When Mg on the Na site in hexagonal Na2LiAu3 (P63/mmc, No. 194) (1/12 substitution) is calculated with GGA-PBEsol, the density of states within about 0.4 eV of the Fermi level is 0.261 states/eV per atom.
When neutral interstitial C in tetragonal Hf4ZrCN4 (I4mm, No. 107) (supercell size: 50 atoms) is calculated with AM05, the density of states within about 0.4 eV of the Fermi level is 0.255 states/eV per atom.
When neutral interstitial Zn in monoclinic Hf2Au8Zn (C2/m, No. 12) (supercell size: 33 atoms) is calculated with LDA, the density of states within about 0.4 eV of the Fermi level is 0.349 states/eV per atom.
When ScInTiZnN (Pmmm) is calculated with LDA, the density of states within about 0.4 eV of the Fermi level is 0.666 states/eV per atom.
We ran r2SCAN+rVV10 on Ni on the Pd site (14-fold site) in trigonal Mg2Pd4In3 (P-3m1, No. 164) (1/16 substitution) and found that its density of states within about 0.4 eV of the Fermi level is 0.348 states/eV per atom.
We ran r²SCAN on Mn on the Ni site in tetragonal HfZrNi2Ge4 (P4mm, No. 99) (1/8 substitution) and found that its density of states within about 0.4 eV of the Fermi level is 0.564 states/eV per atom.
When Zr on the Ca site in rhombohedral Ca2RuZn3 (R-3m, No. 166) (1/8 substitution) is calculated with r2SCAN+rVV10+SOC, the density of states within about 0.4 eV of the Fermi level is 0.504 states/eV per atom.
We ran r2SCAN+SOC on Ge on the As site (site 1 of 2) in orthorhombic La5As4Sb (Immm, No. 71) (1/12 substitution) and found that its density of states within about 0.4 eV of the Fermi level is 0.314 states/eV per atom.
We ran r2SCAN+rVV10 on Li on the vanadium site in V2GaC MAX phase (1/16 substitution) and found that its density of states within about 0.4 eV of the Fermi level is 0.525 states/eV per atom.
When a neutral Mn antisite on the Ta site in tetragonal TaMnPt2 (P4/mmm, No. 123) (supercell size: 32 atoms) is calculated with r²SCAN, the density of states within about 0.4 eV of the Fermi level is 0.371 states/eV per atom, the spin polarisation near the Fermi level is -56.69 %, the net spin moment of the cell is 23.52 μB and the largest spin moment on one atom is 4.179 μB.
We ran MS-B86bl on hexagonal Sc5Ir3 (P63/mcm, No. 193) and found that its density of states within about 0.4 eV of the Fermi level is 0.751 states/eV per atom.
When trigonal CoAl11 (P-3m1, No. 164) is calculated with LDA, the density of states within about 0.4 eV of the Fermi level is 0.506 states/eV per atom and the largest spin moment on one atom is 0.000 μB.
When 1T-platinum ditelluride is calculated with LDA, the density of states within about 0.4 eV of the Fermi level is 0.394 states/eV per atom.
We ran r²SCAN on triclinic TaNb4VC3 (P1, No. 1) and found that its density of states within about 0.4 eV of the Fermi level is 0.410 states/eV per atom.
When hexagonal LaIr3Ni2 (P6/mmm, No. 191) is calculated with HSE06, the density of states within about 0.4 eV of the Fermi level is 0.570 states/eV per atom.
We ran MS0 on a neutral O interstitial in La2Y2Sn2O (I4/mmm) (35-atom cell) and found that its density of states within about 0.4 eV of the Fermi level is 0.652 states/eV per atom.
When Ca3Ir2B (C2/c) is calculated with HSE06, the density of states within about 0.4 eV of the Fermi level is 0.365 states/eV per atom.
When rhombohedral Hf2CN (R3m, No. 160) is calculated with optB88-vdW, the density of states within about 0.4 eV of the Fermi level is 0.337 states/eV per atom.
We ran HSE06 on In on the Al site in cubic Laves phase lanthanum dialuminide (1/16 substitution) and found that its density of states within about 0.4 eV of the Fermi level is 0.462 states/eV per atom.
We ran r²SCAN on a neutral Fe vacancy defect in Heusler TiFe2Ga (supercell size: 32 atoms) (remark: doubtful) and found that its density of states within about 0.4 eV of the Fermi level is 0.870 states/eV per atom and its spin polarisation near the Fermi level is -42.57 %.
We ran r²SCAN on neutral C at an interstitial site in tetragonal americium (I4/mmm, No. 139) (supercell size: 32 atoms) and found that its density of states within about 0.4 eV of the Fermi level is 1.739 states/eV per atom, its spin polarisation near the Fermi level is 0.60 %, its net spin moment of the cell is 0.284 μB and its largest spin moment on one atom is 6.516 μB.
We ran GGA-PBEsol on tetragonal TiIrNi2Ge2 (P4mm, No. 99) and found that its density of states within about 0.4 eV of the Fermi level is 0.929 states/eV per atom.
We ran r2SCAN+SOC on Sn substituting for Bi in Pd9Al2Bi (P4/mmm) (1 in 4) and found that its density of states within about 0.4 eV of the Fermi level is 0.506 states/eV per atom.
We ran GGA-PBEsol on Pd substituting for Pt in orthorhombic PtSi (Pnma) (12.5% Pd) and found that its density of states within about 0.4 eV of the Fermi level is 0.244 states/eV per atom.
When a neutral Ta vacancy defect (11-fold site) in orthorhombic TaRuB (Pmma, No. 51) (supercell size: 36 atoms) is calculated with GGA-PBEsol, the density of states within about 0.4 eV of the Fermi level is 0.361 states/eV per atom.
We ran LDA on Nb on the Ti site in tetragonal TiCoAl (I4mm, No. 107) (1/9 substitution) and found that its density of states within about 0.4 eV of the Fermi level is 0.954 states/eV per atom.
When BaMgAu2Zn (C2) is calculated with SG4, the density of states within about 0.4 eV of the Fermi level is 0.465 states/eV per atom.
When tetragonal Y3TaPt12 (P4/mmm, No. 123) is calculated with HSE06, the density of states within about 0.4 eV of the Fermi level is 0.374 states/eV per atom.
When Hg on the Al site in trigonal NbWAlC (P-3m1, No. 164) (1/8 substitution) is calculated with r²SCAN, the density of states within about 0.4 eV of the Fermi level is 0.394 states/eV per atom.
When tetragonal IrNi2 (I4/mmm, No. 139) is calculated with GGA-PBEsol, the density of states within about 0.4 eV of the Fermi level is 1.678 states/eV per atom.
We ran HSE06 on a neutral Mg vacancy defect (next to 10 Mg and 2 Ni) in hexagonal Mg14NiSn (P-6m2, No. 187) (supercell size: 32 atoms) and found that its density of states within about 0.4 eV of the Fermi level is 0.310 states/eV per atom.
We ran r²SCAN on Ag on the Au site in tetragonal Sr2Pt3AuGe4 (P-4m2, No. 115) (1/4 substitution) and found that its density of states within about 0.4 eV of the Fermi level is 0.418 states/eV per atom.